Calculations on RhMnSb6 [C2/m, no. 12] (on the lattice of MnCoSb6) with DFT (LDA) yield a density of states within about 0.4 eV of the Fermi level of 0.491 states/eV per atom, a spin polarisation near the Fermi level of -68.80 % and a largest spin moment on one atom of 1.866 μB.
With DFT-PBEsol, we obtain for WMoN2 [P-3m1] a volume of 9.9 Å³ per atom.
Calculations on PbSi2CGe2 [P3m1, no. 156] with TPSS yield a computed band gap of 0.00 eV.
With PW91, we obtain for Hg2STe [P3m1, no. 156] a volume of 31.8 Å³ per atom.